Task: estimate the Boltzmann equation in the hybrid HSE06 result for GaCrF6 (space group Imma, orthorhombic).
Answer: off-diagonal fraction κOD/κL at room temperature from phonon Boltzmann transport at the HSE06 level 5.35 % and average phonon broadening relative to mode frequency at room temperature from the BTE with the HSE06 hybrid functional 1.67 %

Task: estimate the r2SCAN result for Be2SnAs6 (space group C2/m, monoclinic).
Answer: cell volume per atom 22.2 Å^3/atom

Task: estimate the derived from AMSET without the carriers' screening of phonons (r2SCAN's bands fitted to HSE06's, with spin-orbit coupling), and from the phonons' Boltzmann equation (r2SCAN) result for Mg2HgTe3 (space group P31) (temperature: 300).
Answer: figure of merit zT at 900 K and optimal hole doping, with κl scaled from its 300 K value 1.38

Task: estimate the PBEsol result for MgSi10C10 (space group R3m).
Answer: bulk elastic modulus 203 GPa